{"compound": "corundum (alumina)", "system": "hydrogen interstitial defect paired with a hafnium-on-aluminum substitution, charge +1, spin 1/2, about C1 symmetry, nucleus: O with 3 Al at 1.86 to 1.99 Å, 1 Hf at 2.00 Å and 1 H at 2.10 Å, 2.1 Å from the atom with the most spin, mean of 2 alike", "method": "PBEsol on HSE06 geometries", "remark": "this charge is never the stable one", "isotropic hyperfine parameter a for ¹⁷O [MHz]": -5.71, "anisotropic ¹⁷O hyperfine coupling constant b (A∥ = a + 2b) [MHz]": -7.87, "atomic spin population (Voronoi partitioning) [electrons]": 0.044}